Simulation summary

Q: What does r²SCAN give for arsenic replacing oxygen (AsO) in α-quartz silicon(IV) oxide (charge +1, atom: Si with 3 O at 1.60 to 1.62 Å and 1 As at 2.34 Å, 2.3 Å from the defect) (remark: the ground state's spin is unsure)?
A: The net Bader charge on Si in the ground state is 2.95 e and the Si Bader charge variation ΔQ with respect to the perfect lattice is -0.28 e.

Q: What does ωB97M-V without VV10//ωB97X-D3(BJ) give for gaseous RuCl2(CO)4 (name: tetracarbonyldichlororuthenium) (remark: not checked against measurements)?
A: The mean electronic polarisability at zero frequency is 18.1 Å³.

Task: estimate the r²SCAN result for interstitial H in a stack of monoclinic HfO2(001) between TiN(111) electrodes (0.9 Å from the electrode's outer plane at interface 1, 6.3×10¹³ per cm²) (remark: one site in one model; not checked against measurements).
Answer: defect formation energy at the electrode Fermi level, referenced to H2 molecules -0.67 eV

Task: estimate the r²SCAN on HSE06 geometries result for C on O's site next to a vacancy of O in HfZrO4 (Pc) (polar orthorhombic phase, Hf and Zr in alternate (001) planes, charge -1, spin 1/2, on the O site with 1 Hf and 2 Zr at a mean 2.11 Å and the O site with 2 Hf and 2 Zr at a mean 2.19 Å, about C1 symmetry, nucleus: O with 2 Zr at 2.13 to 2.18 Å and 2 Hf at 2.13 to 2.28 Å, 2.18 Å from the atom with the most spin) (remark: this charge is never the stable one; in a test radical the isotropic part was over 25% off the all-electron value).
Answer: isotropic ¹⁷O hyperfine constant A_iso -18.8 MHz and anisotropic part b of the ¹⁷O hyperfine interaction (A∥ = a_iso + 2b) -2.32 MHz

Q: What does r²SCAN-D4//PBE0-D3(BJ) give for the gas-phase reaction CH3N(CH3)CHO → CH3N(CH3)CO + H (remark: not checked against measurements)?
A: The Δ_rH(298 K) is 378.7 kJ mol⁻¹.

Task: estimate the binary-encounter-Bethe (BEB) theory on Hartree-Fock orbitals with an ωB97M-V threshold result for gaseous c-C4F7 (name: heptafluorocyclobutyl radical) (remark: not checked against measurements).
Answer: Maxwell-averaged electron ionisation rate coefficient ⟨σv⟩ at T_e = 2 eV 3.6e-17 m³/s, Maxwell-averaged electron ionisation rate coefficient ⟨σv⟩ at T_e = 3 eV 4.2e-16 m³/s, Maxwell-averaged electron ionisation rate coefficient ⟨σv⟩ at T_e = 5 eV 4.4e-15 m³/s and Maxwell-averaged electron ionisation rate coefficient ⟨σv⟩ at T_e = 10 eV 3.9e-14 m³/s

Task: estimate the r²SCAN result for Cu3P (tricopper phosphide) (#164) (r²SCAN geometry) (remark: the lattice has imaginary phonons at 295 K in one or more functionals).
Answer: v_F (Fermi-surface average) 7.23 ×10⁵ m/s

Task: estimate the DD-PBE0 on HSE06 geometries result for iron replacing silicon (FeSi) in 4H-carborundum (4H polytype, charge -2, spin 2, on the hexagonal site of Si, about Cs symmetry, nucleus: C with 3 Si at 1.81 to 1.82 Å and 1 Fe at 2.05 Å, 2.05 Å from the atom with the most spin) (remark: sensitive to the k-mesh).
Answer: carbon-13 contact hyperfine coupling -1.65 MHz, dipolar ¹³C hyperfine coupling constant T (A∥ = a_iso + 2T) 1.44 MHz and integrated spin magnetization in the atom's Voronoi volume 0.049 electrons